Calculated properties

## ordered Rb$_{0.5}$Li$_{0.5}$LaO$_{2}$ (Cmcm)
r²SCAN results
hole mass (along c): 2.5 m_e
hole mass (along a): 7.7 m_e
hole mass (along b): 12 m_e